DFT results

With r2SCAN+rVV10, we obtain for monoclinic Pt<sub>2</sub>Bi<sub>5</sub> (C2/c) an atomic volume of 27 A^3/atom. Calculations on tetragonal Ca<sub>16</sub>GaAl<sub>23</sub>O<sub>52</sub> (I-4) with DFT-r2SCAN yield an atomic volume of 15 A^3/atom.